Computed values

(2×1)-reconstructed Si(100) carrying one Cl on every dimer atom, etch step (*Si)2(*SiCl)Si• + F2(g) → (*Si)2(*SiCl)SiF + F(g) (the dangling bond taking F from F2), 1.18 nm² cell; r2SCAN+rVV10 (remark: this method missed its lab check on barriers; no saddle was found; semilocal DFT tends to lower or remove radicals' barriers); activation energy from the initial state 0.00 eV
methylated a-SiO2 representing SiOCH, with surface densities of 2.8 nm⁻² for Si-CH3 and 1.4 nm⁻² for OH, reaction Hacac → acac* + H* (by O-H scission, opening one of the surface's Si-O bonds; Hacac = acetylacetone (enol)), 1.45 nm² cell; r2SCAN+rVV10 (remark: this method missed its lab check on barriers; a lower path may exist; one patch of a glass that a learned potential made; the slab may have a lower form); activation energy from the adsorbed state 1.67 eV; transition-state energy relative to the separated reactants 0.83 eV